Simulation summary

Calculations on iridium cluster (n = 4) on a bare alpha-phase MoO3(010) substrate (lowest form found, unreacted with the surface) with r²SCAN+rVV10 (remark: this method missed its lab check; rests on an intact structure that is metastable against reacting with the surface) yield an Eb = [n E_adatom/slab − E_cluster/slab − (n − 1) E_slab]/n of 0.49 eV, a detachment energy of one atom to an isolated adatom of 0.70 eV, a formation energy per atom with respect to bulk metal of 2.79 eV, a per-atom atomization energy of the supported cluster, to free atoms and the bare surface of 4.79 eV and an energy required to break up into separate 2- and 2-atom clusters on the surface of 0.74 eV.
Calculations on a C substitutional on F in sellaite (MgF2) with HSE06 hybrid DFT (remark: a charge may not be stable; the host's gap may be too narrow) yield an E(2−/3−) - E_VBM of 9.29 eV and an E_CBM - E(2−/3−) of 0.18 eV.
With HSE06 (partly with r²SCAN force constants) + T-matrix and Boltzmann transport, we obtain for a P substitutional on N in wurtzite InN in P6_3mc, #186 (neutral, 1e20 defects/cm³, 300 K, relaxation-time approximation) (remark: the same calculation in r2SCAN missed its lab check) a frequency below which phonons contribute 50% of κL of 1.9 THz and a Λph at 50% cumulative κph of 240 nm.
With r²SCAN on r²SCAN+rVV10 geometries, we obtain for an O atom (bonded to C, and to Ir of the surface) of intact adsorbed EtCOOH on Ir(111) (clean surface) (coverage 0.98 per nm²) a ground-state q_Bader(O) of -1.16 e, an atoms-in-molecules (AIM) charge on O with the core vacancy present and its charge counted of -0.72 e and a ΔN_Bader of the adsorbate (core-hole state minus ground state, overestimates charge transfer) of 0.51.
Calculations on rutile TiO2 with 1 Ti replaced by Sr and 2 O by F in a supercell of 16 formula units (lowest arrangement found, stress-free, space group P1, the ideal rutile cell's axes a ≤ b, single domain at 0 K and fixed strain) with DFT-LDA (remark: the same calculation in r2SCAN+rVV10 missed its lab check; the rutile cell can't hold a distortion that may lower it; the cell is polar, so this may be a frozen ferroelectric's response; undoped rutile TiO2 comes out much too soft) yield an orientationally averaged static dielectric constant of 226, a static κ along the a axis of 203, a static permittivity in the b direction of 190 and a static dielectric constant along c of 286.
With RPBE, we obtain for a regular Al-O bond near the interface of Al2O3 on GaN(0001) (1.6 Å into the amorphous Al2O3 from interface 1, the Ga face, (0001), of GaN against Al2O3, total charge 0, reaction: Al-O + H2O → Al-OH + H-O) (remark: one path at one site in one model; the bonds that change differ from those named; a higher saddle may be missing; more than one step, with one saddle converged; not checked against measurements) a forward barrier height of 1.24 eV and an energy of the transition state relative to the final state of 0.64 eV.
Calculations on the reaction MoH(EtCp)2* → Mo(EtCp)2* + H* on Mo(110) with rev-vdW-DF2 (remark: this method puts whole depositions too far uphill) yield a reaction energy relative to isolated adsorbed species, without coadsorbate interactions of -0.23 eV.
With a mean-field microkinetic model on r²SCAN+rVV10//rev-vdW-DF2 (worse than guessing on published processes), we obtain for thermal ALD of CoSi2 on its own Si-terminated (111) face with the Co(iPr2AMD)2 half-cycle followed by the SiH2Cl2 half-cycle (doses: 10 Pa for 2 s then 100 Pa for 10 s, with 5 s purges, iPr-amd: N,N'-diisopropylacetamidinate) (remark: this model missed its lab check; growth from the precursor alone may be false; the precursor already loosens a ligand as it lands; the model has no sink for the precursor's carbon, so any that stays limits growth; some by-products' volatility is assumed; the precursor may be bound too weakly, as this method favours another spin; saturation is unsure, as dense layers rebuild the surface; unlimited, CVD-like growth from an endless supply of gas, off the film's composition, with solid C favoured) a net Co atom uptake per ALD cycle at 400 °C of 0.68 atoms/nm² and a net Si atom uptake per ALD cycle at 400 °C of 0.69 atoms/nm².
With r²SCAN+rVV10//rev-vdW-DF2, we obtain for the surface reaction W(N(CH3)2)2(ads) → W(N(CH3)2)(ads) + N(CH3)2(ads) on W(110) (remark: this method puts whole depositions too far uphill) a reaction energy relative to isolated adsorbed species, without coadsorbate interactions of 0.93 eV.
With HSE06 hybrid DFT, we obtain for interstitial oxygen in amorphous indium gallium zinc oxide (In:Ga:Zn = 1:2:1) (at a site where it rests at charge 0 as a peroxide ion, with O bonded to Zn at 2.08 Å, Ga at 2.17 Å, In at 2.22 Å, and O bonded to Ga at 2.12 Å, In at 2.18 Å) (remark: a learned potential made the glass; not checked against measurements, and a related check on crystals missed; one site in one model) an E(0/2−) - E_VBM of 1.30 eV.
With r²SCAN+rVV10, we obtain for the reaction H2(g) + Cl* → H* + HCl(g) (exchange with a surface group; the two bonds swap partners) at a surface Si atom on chlorine-passivated silicon (001) 2×1 surface with one buried P atom just under the reaction site (2.36 nm² cell) (remark: not checked against measurements) an E_ads of the unreacted molecule (negative = bound) of -0.03 eV, an overall reaction energy, from separated reactants to separated products of 0.79 eV, an energy change from separated reactants to products still adsorbed on the surface of 0.63 eV and a desorption energy of the gaseous product of 0.16 eV.
With ωB97X-D3(BJ), we obtain for gaseous HfEt⁻ (triplet, anion of: ethylhafnium) (remark: more diffuse functions might bind the anion more; the ion is at best metastable) a Hf–C distance (center to ligand) of 2.242 angstrom.
Calculations on the reaction O-H* + RuO4 → O-RuO3(OH)* on amorphous WO3 with 4.1 OH per nm² (a model of tungsten's native oxide) (1.46 nm² cell) with HSE06-D3(BJ)//r²SCAN+rVV10 (remark: r2SCAN+rVV10 missed its lab check on barriers; a lower path may exist; one patch of a glass that a learned potential made) yield an energy barrier with respect to the adsorbed state of 1.20 eV and an energy of the transition state with respect to the separated reactants of 0.62 eV.
Calculations on hcp Ru(11-20) with a flat, clean surface (primitive surface cell) with LAK + Boltzmann transport (remark: the same calculation in r2SCAN missed its lab check) yield a drift-momentum loss fraction 1 − p on electron scattering (specular = 0) of 0.660, a ⟨Δρ·d⟩ per surface, average over current directions, thick film of 5.07 μΩ cm nm, a dρ/d(1/t) per surface in the thick-film limit, J ∥ [0001] of 2.65 μΩ cm nm, a dρ/d(1/t) per surface in the thick-film limit, J ∥ [1-100] of 7.49 μΩ cm nm, a pre-relaxation diffuseness 1 - p of electron scattering (0 if perfectly specular) of 0.655 and a (ρ − ρ_bulk)·d per surface of a thick film in the fully diffuse limit of 7.68 μΩ cm nm.
Calculations on the vapor-phase oxidative addition (OA) step RhCl(PF3) + SiH2Cl2 → Rh(SiH2Cl)Cl2(PF3) with PBE0-D3(BJ)//ωB97X-D3(BJ) (remark: the same calculation in ωB97M-V missed its lab check on transition metals' reaction enthalpies) yield a reaction enthalpy ΔHr (298 K) of -104.7 kJ/mol.
Calculations on an ordered monolayer of the thiol C8H18S (R-SH → RS* + ½ H2, R = octyl) on bare TiN(100) (3.74 molecules per nm², 1 per cell) with BEEF-vdW on rev-vdW-DF2 geometries (remark: this kind of calculation missed its lab check; such changes were mostly too negative) yield a work function shift ΔΦ on coating of 1.47 eV.